{"formula": "Zn2Tl3F7", "sg": "I4/mmm", "xc": "r²SCAN", "magnetic moment [μB per atom]": 0.00}
{"formula": "NiCoFeO4", "sg": "Imma", "xc": "r2SCAN+U", "largest atomic moment [μB]": 3.71, "magnetisation [T]": 0.51, "lead of parallel spins over the best other order [meV per magnetic atom]": -135}
{"formula": "MnCl2", "sg": "Pnnm", "case": "element: Mn", "xc": "r2SCAN+U+V", "mean U by linear response in r2SCAN [eV]": 4.70, "mean V to the ligands by linear response in r2SCAN [eV]": 0.14}
{"formula": "VAgI3", "sg": "R-3", "xc": "r2SCAN+rVV10", "magnetic moment [μB per atom]": 0.60}
{"formula": "ReHfBa2O6", "sg": "P4/mmm", "xc": "r²SCAN", "formation energy [eV per atom]": -2.97}
{"formula": "ThHgLa2O6", "sg": "R-3m", "xc": "HSE06", "formation energy [eV per atom]": -3.09}
{"formula": "Co4Cu3YO12", "sg": "Im-3", "xc": "r²SCAN", "density [g/cm³]": 6.62, "energy above competing phases [meV/atom]": -8, "cohesive energy [eV/atom]": 4.86}
{"formula": "GaSrLiH6", "sg": "F-43m", "xc": "r²SCAN", "magnetic moment [μB per atom]": 0.00}
{"formula": "TaZnO3F", "sg": "Pc", "xc": "GLLB-SC", "theoretical band gap in GLLB-SC [eV]": 6.23}
{"formula": "Rb5Nb4VO15", "sg": "P1", "xc": "r2SCAN+rVV10", "bulk modulus [GPa]": 62}
{"formula": "CrMn4S5", "sg": "C2221", "xc": "r2SCAN+rVV10", "density [g/cm³]": 3.46, "energy above competing phases [meV/atom]": 78, "cohesive energy [eV/atom]": 4.29}
{"formula": "Ni2ScSi5", "sg": "Cmmm", "xc": "PBE", "formation energy [eV per atom]": -0.46}